Calculated properties

With r2SCAN+rVV10, we obtain for the etch step (*Ge)2(*GeH)Ge(OH) + HCl(g) → (*Ge)(*GeH)GeCl(OH) + *GeH (HCl breaking the Ge-Ge back bond) on Ge(100)-(2×1) fully covered by OH–Ge–Ge–H dimers, all oriented the same way within the row (Ge site (starting bonds O 1.80, Ge 2.44, Ge 2.45, Ge 2.52 Å) whose 2.45 Å bond is broken, cell area 1.28 nm²) (remark: the saddle covers only a later part of the step) a μ_⊥(TS) − μ_⊥(initial surface) per cell, positive toward the vacuum of -0.04 e Å, a Hirshfeld charge of the reacting Cl in the TS of -0.15 e and a Hirshfeld charge of the reacting H in the TS of 0.02 e.